formula	symmetry	system	method	result
trigonal KAgAl2O4	P-3m1, no. 164	temperature: 300, mass of: K, mass: 23.0	Boltzmann equation in PET-MAD, on a structure that the potential relaxed and DFT didn't, with K's mass set to 23	share of the lattice thermal conductivity that is tunnelling between modes at 300 K by the Boltzmann equation in a learned potential, with one element's mass changed 1.47 %; share of the heat-carrying phonons' scattering that is by four-phonon collisions at 300 K by the Boltzmann equation in a learned potential, with one element's mass changed 5.8 %; free path beyond which half of the heat is carried at 300 K by the Boltzmann equation in a learned potential, with one element's mass changed 26.1 nm; lattice thermal conductivity along a at 300 K by the Boltzmann equation in a learned potential, with one element's mass changed 28.81 W/(m K); lattice thermal conductivity along b at 300 K by the Boltzmann equation in a learned potential, with one element's mass changed 28.81 W/(m K); lattice thermal conductivity along c at 300 K by the Boltzmann equation in a learned potential, with one element's mass changed 10.55 W/(m K)
Au3Hg	Pm-3m	-	PBEsol	shear modulus 13 GPa; Young's modulus 38 GPa